First-principles data

When a surface Ta atom (bonded to 5 N, and to O of the adsorbate; 0.5 Å below the adsorbate-free surface's top heavy atom) beside reacted H2O (split into OH (on Ta) and H (on N)) on clean, distorted cubic TaN(100) surface (adsorbate coverage of 0.65 per nm²) is calculated with r2SCAN on r2SCAN+rVV10 geometries (remark: the thin slab distorts; the surface is metastable, as it has a lower form; other products may be lower), the ground-state QTAIM charge of Ta is 2.27 e and the Bader atomic charge q(Ta) in the core-hole final state, hole charge counted is 1.78 e.